First-principles data

Q: What does optB88-vdW on rev-vdW-DF2 geometries give for an ordered monolayer of the carboxylic acid C7HF5O2 (R-COOH → RCOO* + ½ H2, R = pentafluorophenyl) on bare Pt(111) (3.75 molecules per nm², 2 per cell) (remark: not checked against measurements; noisy by about 0.05 eV)?
A: The work function Φ of the uncoated substrate is 5.99 eV.